Ge₂Se₃Sn (space group Cm) was studied in PBE, where its calculated band-gap energy equals 0.16 eV.
Within TPSS, HfZrO4 (space group P-4m2) is found to have a calculated band-gap energy of 4.45 eV.